amorphous InGaZnO$_4$ bearing 6.9 OH groups per square nanometer, surface O atom (bonded to H and Ga, and to In of the adsorbate; donating an H bond to O; 0.2 Å below the adsorbate-free surface's top heavy atom) beside intact adsorbed InEt3, adsorbed at an areal density of 0.86/nm² by PBEsol ΔSCF on r2SCAN+rVV10 geometries (remark: its lab check passed, but had no case like this; one small patch, and a learned potential made the glass; the surface is metastable, as it has a lower form) => BE(O 1s) relative to E$_{vac}$ of the surface prior to adsorption (single-line experimental calibration) 536.48 eV, O 1s binding energy shift relative to the substrate peak 1.84 eV
(101) surface of α-cristobalite SiO$_2$ with a single-silanol density of 4.9 nm⁻², C atom (in C3H10N, which has no bond to the surface; bonded to 3 H and C) of reacted HNEtMe (turned into C3H10N (with H from the slab, with no bond to the surface)), adsorbed at an areal density of 0.61/nm² by r2SCAN ΔSCF on r2SCAN+rVV10 geometries (remark: its lab check passed, but had no case like this; other products may be lower) => BE(C 1s) relative to E$_{vac}$ of the surface prior to adsorption (single-line experimental calibration) 291.01 eV